First-principles data

| formula | system | functional | remark | quadrupole coupling C_Q of ¹¹⁵In [MHz] |
|---|---|---|---|---|
| low-density a-InGaZnO4 (ρ = 4.75 g/cm³) | In atom (bonded to 4 O; 3.59 Å from the defect) at an O vacancy holding one H (charge +1; as H on metal; the missing O was bonded to 2 In and 1 Ga; nearest metals Ga at 1.7 Å, In at 2.1 Å, Zn at 3.3 Å, In at 3.4 Å and In at 3.6 Å) | LAK on r2SCAN geometries | such values missed their lab check, which had only other elements; a learned potential made the glass; includes a lasting rearrangement of the glass | -194 |